Simulation summary

Within r²SCAN, Nb5TaAs2P4 (space group #44) (under biaxial strain of -2% in the (001) plane) is found to have a lowest optical phonon at the zone centre (negative if imaginary) of 61.29 cm⁻¹.